amorphous Hf0.7Si0.3O2 on Si(001)
functional: r²SCAN with hybrid band edges
remark: a learned potential made the glass; this method failed its lab check
hole barrier: 4.00 eV
photoemission threshold: 2.99 eV

AgTa on amorphous HfO2
functional: r²SCAN with HSE06 band edges
remark: a learned potential made the glass; doubtful
hole barrier: 4.029 eV